DFT results

Nb4Fe4Si7(2 1 1) surface in I4/mmm | DFT (r2SCAN) | E_surf 2.28 J m⁻²
MgCdZn2Se4 in I-42m | Boltzmann equation in r²SCAN+rVV10 | r2SCAN BTE coherent share of κ_lat at 300 K 1.52 % | κL anisotropy (max/min) at 300 K from the r²SCAN phonon BTE 1.11 | lattice contribution to the thermal conductivity along the least conducting axis at 300 K, calculated by solving the BTE with the r²SCAN functional 6.58 W/m·K | mean fractional phonon linewidth ⟨Γ/ω⟩ at T = 300 K from vdW-corrected r²SCAN 1.1 % | mean κ_lat at T = 300 K obtained by solving the phonon Boltzmann equation with r2SCAN force constants 7.07 W/m·K
Sn2Te5 in R-3m | DFT (r2SCAN) | E_f -0.12 eV/atom
RhAuBi2 in P-3m1 | the Boltzmann equation for a metal (on r²SCAN's electron-phonon coupling, with PBEsol's spin-orbit correction) | conduction-electron mean free path at 300 K calculated with r2SCAN plus any correction for spin-orbit interaction 4.9 nm | intrinsic (phonon-limited) resistivity ρe-ph at T = 300 K (r²SCAN plus SOC correction, if any) 26.76 micro-ohm cm | line resistivity at 8 nm linewidth and 300 K (square cross-section, r2SCAN with any spin-orbit coupling correction) 34.2 micro-ohm cm | τ_Drude(300 K) 6.6 fs | ratio of worst-direction to best-direction resistivity in r2SCAN, after any SOC correction 1.99 | phonon-limited resistivity at 300 K along the most conductive direction (r2SCAN, with any spin-orbit correction) 22.33 micro-ohm cm
Ca12MgAg5 in Immm | r²SCAN, with independent particles | imaginary part of the film's refractive index at 193 nm 1.30 | film refractive index at 193 nm 0.85 | film thickness required to reach an optical density of 3 at 193 nm 87 nm
HfAu in P4/mmm | DFT (r2SCAN) | E_f -0.43 eV/atom
MnCo3Ge2 in P-3m1, double counting: fixed, bands: r2scan, kelvin: 600, wavelength: 5000 | r²SCAN+DMFT at 600 K with a fixed double counting, paramagnetic, from the conductivity under 0.5 eV | plasma energy from the DMFT conductivity integrated up to 0.5 eV 3.48 eV
MgCd2O3 in Cmc21 | phonons at Γ and the response to a field (r²SCAN) | static dielectric constant used in AMSET 8.7 | effective polar-mode energy Epo 60 meV